DFT results

| Crystal | Space group | Functional | E_form [eV atom⁻¹] |
|---|---|---|---|
| TiCu2 | P4/nmm | r2SCAN | -0.07 |